{"compound": "rhombohedral CsGeCl3", "system": "temperature: 800", "method": "PET-MAD corrected by r2SCAN, by classical dynamics at 300 K", "linear thermal expansion coefficient at 300 K from molecular dynamics with a DFT-corrected potential [ppm/°C]": 76.1}
{"compound": "Mg3ZnO4", "space_group": "Pm-3m", "method": "r2SCAN", "effective mass of electrons [m_0]": 0.31}
{"compound": "cubic perovskite KNiF3", "method": "HSE06", "nearest-neighbor exchange coupling J1 (HSE06, positive = antiferromagnetic) [meV]": 11.91}
{"compound": "La2MnPdO6", "space_group": "P21/c", "method": "r2SCAN", "volume per atom [Å^3/atom]": 13}
{"compound": "beta-Sn", "space_group": "I41/amd", "system": "mu star: 0.09", "method": "PBEsol", "superconducting temperature by Allen and Dynes's formula with spin-orbit coupling [K]": 4.5, "ωln including spin–orbit interaction [meV]": 7.8}
{"compound": "LiEuN", "space_group": "P42/mmc", "method": "r2SCAN", "net magnetic moment μ [μB per atom]": 2.3}
{"compound": "O1 Zn1", "system": "density: 18, kelvin: 300, masses: electron 0.2 hole 2.94", "method": "the equilibrium of acceptors and holes", "Fermi level relative to the VBM at 300 K [eV]": 1.48}
{"compound": "Li1 Mo4 Na3 O12", "space_group": "Im-3m", "method": "r2SCAN", "volume per atom [Å^3/atom]": 12}
{"compound": "orthorhombic perovskite RbNbO3", "method": "r2SCAN", "cubic lattice parameter a (r2SCAN) [Å]": 4.04, "lowest polar phonon frequency (r2SCAN) [cm⁻¹, negative if imaginary]": -272, "largest ferroelectric well depth ΔE in r2SCAN [meV per formula unit]": 116.3, "r2SCAN spontaneous polarization Ps at the energy minimum [μC/cm2]": 69.1, "r²SCAN Born effective charge of the polar mode [e]": 12.24}
{"compound": "RbNa2Bi", "space_group": "Fm-3m", "system": "inversion: 0.31, field: 1.5", "method": "Kwant", "tunneling current density [kA/cm²]": 7797.5}
{"compound": "cubic perovskite LiEuH3", "system": "low: 30, high: 60, field: 5", "method": "r2SCAN+U", "peak temperature of the entropy change T_peak [K]": 62}
{"compound": "MgZn2O3", "space_group": "Imm2", "method": "r2SCAN", "electron effective mass for density of states calculations [m_0]": 0.27, "m*_DOS,h [m_0]": 2.70, "static dielectric constant": 7.6}